Task: estimate the LDA result for BeZnS2 in P-4m2.
Answer: hole mass (harmonic mean over directions) 0.424 m_e

Q: What does PBEsol give for CsBa2TaO5 in Immm?
A: The hole mass (harmonic mean over directions) is 2.162 m_e, the shear modulus (Hill average) is 39.93 GPa, the Young's modulus (Hill average) is 104.3 GPa, the Poisson's ratio (Hill average) is 0.306 and the longitudinal speed of sound in a polycrystal is 4.536 km/s.

Task: estimate the HSE06 result for CdAl2GeSbAs3 in Cm.
Answer: hole mass (harmonic mean over directions) 0.190 m_e

Task: estimate the HLE16 result for Ba2Bi2O2Te3 in C2/m.
Answer: hole mass (harmonic mean over directions) 0.479 m_e